Simulation summary

[DFT (PBEsol)] In3AlPSb3 (space group R3m): B0 = 49 GPa
[hybrid DFT (HSE06)] ZrRhPt (space group P6_3/mmc): B0 = 213 GPa